r2SCAN+D3(BJ) predicts that Cd₃HgS₆Zn₂ (P3m1) has a hole conductivity effective mass (directional harmonic mean) of 0.455 m_0. DFT-PBEsol predicts that Cl₆PRb (C2/m) has a hole conductivity effective mass (directional harmonic mean) of 1.454 m_0, a VRH shear modulus G of 3.08 GPa, an isotropic Young's modulus in the Voigt–Reuss–Hill (VRH) scheme of 8.20 GPa, a Poisson's ratio ν_H in the Hill approximation of 0.330 and a polycrystalline P-wave velocity of 2.244 km s⁻¹. DFT (LDA) gives CaMg₂Sb₂ (P3̄m1) (+3% biaxial strain parallel to (0001), zero out-of-plane strain) a hole conductivity effective mass (directional harmonic mean) of 0.186 m_0. DFT-r2SCAN gives CuSe₃SrY (Cmcm) a hole conductivity effective mass (directional harmonic mean) of 0.528 m_0. rev-vdW-DF2 predicts that AgFPbTe (P4/nmm) (remark: doubtful) has a hole conductivity effective mass (directional harmonic mean) of 0.638 m_0. DFT-r2SCAN gives ordered BeZn₁.₅Cd₀.₅Te₃ (P1) a hole conductivity effective mass (directional harmonic mean) of 0.270 m_0, a VRH shear modulus G of 26.87 GPa, an isotropic Young's modulus in the Voigt–Reuss–Hill (VRH) scheme of 68.47 GPa, a maximum zone-centre vibrational frequency of the computational cell of 438.1 cm⁻¹, a ΔH_mix relative to BeCd₂Te₃ (Cc) and BeZn₂Te₃ (Cc) of 5.931 meV atom⁻¹ and a Poisson's ratio ν_H in the Hill approximation of 0.274. DFT-r2SCAN predicts that Na2Li2ZrO4 (C2/m) (remark: doubtful) has a hole conductivity effective mass (directional harmonic mean) of 1.484 m_0. DFT (LDA) predicts that BiSb₂ScTe₆ (R3m) has a hole conductivity effective mass (directional harmonic mean) of 0.119 m_0. DFT-r2SCAN predicts that Cd3SSeTe (P3m1) has a hole conductivity effective mass (directional harmonic mean) of 0.244 m_0. r2SCAN+D3(BJ) gives Cd₆SeTe₅ (R3) a hole conductivity effective mass (directional harmonic mean) of 0.252 m_0. optB88-vdW gives Cs₂Se₄SrZn₂ (C2/m) a hole conductivity effective mass (directional harmonic mean) of 0.884 m_0. PBEsol+U predicts that KNa4CuO2Se (P4/mmm) has a hole conductivity effective mass (directional harmonic mean) of 0.960 m_0. DFT-r2SCAN predicts that AlIn₆Sb₇ (R3m) (remark: doubtful: the gap is so narrow that the bands may be inverted) has a hole conductivity effective mass (directional harmonic mean) of 0.045 m_0. DFT-r2SCAN predicts that KPdO6Br (P312) (remark: doubtful) has a hole conductivity effective mass (directional harmonic mean) of 5.482 m_0. SCAN gives LiPdTiTl (F4̄3m) a hole conductivity effective mass (directional harmonic mean) of 0.830 m_0. LAK gives GaLi₂Mg₂O₆Tl (C2) a hole conductivity effective mass (directional harmonic mean) of 1.070 m_0.